According to DFT-HSE06, Cl replacing S in S2 Sc2 Se1 [Immm] has a transition level above valence band (+1/0) of 2.11 eV and a transition level below conduction band (+1/0) of 0.02 eV.
According to r2SCAN with HSE06 band edges, a Ga vacancy defect in Ba1 Ca1 Ga4 O8 [Imm2] (growth conditions most conducive to defect formation) has a formation energy with Fermi level at valence band top (charge -3) of 13.49 eV.
At the DFT-r2SCAN level, the (10-11) surface of Hf3Al4C6 [R-3m] (ending in C over Hf and Al) shows a surface energy of 2.73 J/m2.
According to DFT-r2SCAN, electron self-trapping in orthorhombic zinc monoarsenide (remark: no self-trapped carrier was found) has a trapping energy of 0.00 eV.
According to r2SCAN with HSE06 band edges, interstitial As in zircon-type YAsO4 [I41/amd] (in the growth that favours it most) has a formation energy with Fermi level in mid gap of 4.35 eV.
At the r2SCAN+U level, a Ca2 Fe3 O8(-111) slab [P-1] (outermost layer O, subsurface O and O) shows a tensile surface stress averaged over directions of 1.2 N/m.
According to DFT-r2SCAN, the complex formed by Hf replacing Y and N replacing O in cubic yttrium oxide (remark: at or just beyond a band edge in HSE06) has a transition level above valence band (-1/-2) of 5.12 eV.
According to DD-RSH-CAM, H in an interstitial position in cadmium pyroborate (Cd2B2O5) [P-1] has a transition level above valence band (+1/-1) of 5.31 eV and a transition level below conduction band (+1/-1) of 0.96 eV.